Computed values

Within r²SCAN, a V_O–H complex near the o-Hf0.5Zr0.5O2(100)/a-SiO2 interface (1.8 Å into the orthorhombic Hf0.5Zr0.5O2 from interface 2) (remark: one site in one model; a metastable level in HSE06; the passivant doesn't stay bonded at the defect; its depth differs with its charge; the same calculation in HSE06 missed its lab check) is found to have a (+3/+2) charge transition level above the VBM of orthorhombic Hf0.5Zr0.5O2 of 2.81 eV and a (+2/+1) charge transition level above the VBM of orthorhombic Hf0.5Zr0.5O2 of 1.72 eV.

A defect pair of a substitutional carbon impurity at the oxygen site and a substitutional titanium impurity at the hafnium site (CO–TiHf) in monoclinic hafnium oxide (charge +1, spin 1/2, on the O site with 3 Hf at a mean 2.08 Å, about C1 symmetry, nucleus: Hf with 6 O at 2.04 to 2.24 Å and 1 C at 2.36 Å, 2.36 Å from the atom with the most spin) was studied in HSE06 (remark: hardly checked against measurements for such a metal; this charge is never the stable one; the isotropic part lacks core polarization), where its smallest-magnitude principal value of the ¹⁷⁷Hf hyperfine tensor equals 12.0 MHz, its ¹⁷⁷Hf principal hyperfine coupling constant (middle by magnitude) equals 12.6 MHz and its largest-magnitude principal value of the ¹⁷⁷Hf hyperfine tensor equals 18.7 MHz.

a (10-10)-oriented Ni2Al3 surface in P-3m1, No. 164 (D513 structure, 17.3 Å slab, relaxed in the 1×1 cell, cut between atomic planes 1.16 Å apart, with Al outermost on one side and Ni and Al on the other) was studied in r²SCAN, where its electron work function (on the side cut with Al outermost) equals 3.96 eV and its electron work function (on the side cut with Ni and Al outermost) equals 4.38 eV.

the aqueous cleavage of the Ge-Ge bond of GeH2(GeH3)-GeH3 (a cluster model of germanium) by F⁻ (no further explicit waters, etchant at 1 mol/L, direct path with no adduct) was studied in ωB97M-V/C-PCM//B3LYP-D4 (remark: this method missed its lab check; rough, as its top isn't a saddle; with so few waters the barrier may be far off; ωB97M-V's barriers for Ge and SiGe are far above those from measured etch rates), where its maximum Gibbs energy rise from the reactants or any minimum to a later transition state at 25 °C equals 61.6 kJ/mol and its log10 of the Eyring rate constant per bond (s⁻¹) at 25 °C and 1 M etchant equals 2.0.

a slab model of the orthorhombic Pca21 ZrO2 (001) surface (free-standing, 6 cation layers) (polar axis c, 1×2 cell, with 2 × (OH⁻ added on the positive face and H⁺ added on the negative face), doped with 2 Y for Zr and 1 O vacancy per 53 Å² cell, dopants in the outermost cation layer at the polarization's negative face) was studied in LDA on r2SCAN+rVV10 geometries (remark: not checked against measurements; includes a lasting rearrangement of the host), where its dopant solution energy (bixbyite Y2O3 consumed, monoclinic ZrO2 formed) equals -0.404 eV per Y.

A defect pair of a substitutional beryllium impurity at the aluminum site and a substitutional scandium impurity at the aluminum site (BeAl–ScAl) in wurtzite aluminum nitride (charge +1, spin 1, about C1 symmetry, nucleus: Al with 4 N at 1.86 to 1.89 Å, 1.89 Å from the atom with the most spin) was studied in DD-PBE0 on HSE06 geometries (remark: the isotropic part lacks core polarization), where its ²⁷Al isotropic hyperfine coupling constant equals -13.6 MHz and its ²⁷Al anisotropic hyperfine constant b (A∥ = a + 2b) equals 0.45 MHz.

Within harmonic transition-state theory on rev-vdW-DF2, the reaction Ir(cod)(Cp)* → Ir(cod)* + (Cp)* on Ir(111) precovered with 5.6 CO per nm² (1.61 nm² cell, cod: 1,5-cyclooctadiene) (remark: this method missed its lab check on clean surfaces' barriers; the path may rise further; any barrier to entering the layer is left out; only an estimate, as no saddle converged; may be too fast, as any rise to the separated fragments isn't counted) is found to have a log₁₀ of the reaction probability per gas-surface collision at 300 °C, without blocking by the layer of -1.3.

The reaction O-SnMe(NMe2)2* + H2O → O-SnMe(NMe2)(OH)* + HNMe2 (co-reactant's ligand exchange; following O-H* + SnMe(NMe2)3 → O-SnMe(NMe2)2* + HNMe2; the grafted Sn is bonded to one O and one OH of the surface) on hydroxylated β-Ga2O3(010), with 5.8 terminal OH and 5.8 bridging OH per nm² (1.37 nm² cell) was studied in rev-vdW-DF2//r2SCAN+rVV10 (remark: r2SCAN+rVV10 missed its lab check on barriers; a higher saddle may lie on the way; the barrier may be largely the molecule's release from another site), where its ΔE‡ (from the adsorbed state) equals 0.70 eV, its apparent activation energy (TS relative to the separated reactants) equals 0.01 eV and its reverse activation energy from the adsorbed products equals 0.60 eV.

Within HSE06-D3(BJ)//r2SCAN+rVV10, the reaction Hf* + 4 F* + 3 SiCl4(g) → Hf vacancy + HfFCl3(g) + 3 SiFCl3(g) at a top Hf atom (originally bonded to 6 F; already out on the surface, 6.3 Å from its lattice site) on fluorinated monoclinic HfO2(-111), with 18.3 F per nm² (in a rebuilt form of the surface, 1.31 nm² cell) (remark: r2SCAN+rVV10 missed its lab check on which materials etch; the surface has many rebuilt forms, and lower ones may exist; the surface is metastable, as it has a lower form) is found to have an overall reaction energy, normalised to the number of atoms removed of 1.53 eV.

Within DD-RSH-CAM, a sodium interstitial (Na_i) in Bi3SbTe6 in R-3m, No. 166 (an ordered alloy) is found to have a nearest-neighbour distance d_NN of Na (neighbour: Te), charge +1 of 3.01 Å.

Within transition-state theory on rev-vdW-DF2//r2SCAN+rVV10, the ligand transfer F* + AlCl(CH3)2 → Cl* + AlF(CH3)2, which hands Cl to the added Al atom (originally bonded to 5 F) on AlF3/α-AlF3(01-12) with one AlF3 unit added (1.92 nm² cell) (remark: r2SCAN+rVV10 missed its lab check on barriers; a higher saddle may lie on the way; a more strongly bound state lies off this path; the barrier may be largely the molecule's release from another site; the products lie above the transition state) is found to have a log10 k (k in s⁻¹) at 150 °C, starting from the adsorbed state of -5.4, a log10 k (k in s⁻¹) at 250 °C, starting from the adsorbed state of -1.7 and a log10 k (k in s⁻¹) at 350 °C, starting from the adsorbed state of 0.9.

A substitutional tin impurity at the arsenic site (SnAs) in zinc-blende gallium arsenide (charge 0, spin 1/2, about C1 symmetry, nucleus: As with 4 Ga at 2.43 to 2.46 Å, 4.09 Å from the atom with the most spin) was studied in PBEsol on HSE06 geometries (remark: probably depends on the cell's size; sensitive to the k-mesh; the isotropic part lacks core polarization; in a test radical the isotropic part was over 25% off the all-electron value), where its A_iso(⁷⁵As) equals 4.41 MHz and its ⁷⁵As dipolar hyperfine coupling A_dip (A∥ = A_iso + 2A_dip) equals 9.02 MHz.